{"compound": "a-SiO₂ (4.1 OH/nm²)", "system": "reaction [C5H13O2Si]* + Ru(dmbd)(CO)3 → [C5H13O2Si]Ru(dmbd)(CO)2* + CO (Ru(dmbd)(CO)3 = tricarbonyl(2,3-dimethylbutadiene)ruthenium) at a full inhibitor layer of trimethoxy(propyl)silane (bound by Si(nPr)(OMe)3 + H* → SiC5H13O2* + CH4O; 2.8 per nm²), 1.45 nm² cell, gas at 10 Pa", "method": "transition-state theory on HSE06-D3(BJ)//r²SCAN+rVV10", "remark": "not checked against measurements; one patch of a glass that a learned potential made; the slab has a lower form; with estimated vibrations", "Arrhenius activation energy of the reaction from the adsorbed state at 250 °C [eV]": 2.12, "log10 of the first-order rate constant for reaction of the adsorbed species, in s⁻¹, at 250 °C": -9.3, "log10 of the back-reaction rate constant in s⁻¹ at 250 °C": 9.7, "log10 of the reactive sticking probability at 250 °C": -23.0}